According to r2SCAN + spin-orbit coupling, hole carriers in monoclinic AgVOF4 in P2_1/c (remark: The holes are so heavy that they may hop rather than move in bands, which the calculation assumes) has a highest power factor normalised by the relaxation time at 300 K of 6.8 ×10¹⁰ W/(m K² s), a highest power factor normalised by the relaxation time at 600 K of 6.4 ×10¹⁰ W/(m K² s) and a highest power factor normalised by the relaxation time at 900 K of 5.3 ×10¹⁰ W/(m K² s).